HfSrF₆ (space group Fm-3m, #225), initial space group R-3 | rev-vdW-DF2 | total energy with respect to the Fm-3m structure: 0.00 meV per atom